We ran GGA-PBEsol on UNi₄In (F4̄3m) (under uniaxial strain of +1.5% in the [110] direction, other dimensions fixed) and found that its magnetization M is 0.06 μ_B/atom.
We ran GGA-PBEsol on NiRh₇Pd₂ (C2) (+1.6% (001) biaxial strain) and found that its magnetization M is 0.09 μ_B/atom.
When IrMn3Ag2 (Pm) (-3% biaxial strain in the (001) plane) is calculated with LDA, the magnetization M is 0.54 μ_B/atom.
When Co₂Ag₂Ru (I4mm) is calculated with HSE06, the magnetization M is 1.15 μ_B/atom.
We ran PBEsol+SOC on CaMn₂O₅ (Pmmn) (uniaxial [001] strain of +3%) and found that its magnetization M is 0.00 μ_B/atom.
When Co₂NiCu₃Sn₂ (Pm) (uniaxial [001] strain of +1%) is calculated with SOGGA11, the magnetization M is 0.20 μ_B/atom.
When Co₃PtCu₄ (P2/m) (+1.6% (001) biaxial strain) is calculated with GGA-PBEsol, the magnetization M is 0.61 μ_B/atom.
We ran PBEsol+SOC on FePt₂Mn (Pmmm) (remark: not the ground state) and found that its magnetization M is 1.72 μ_B/atom.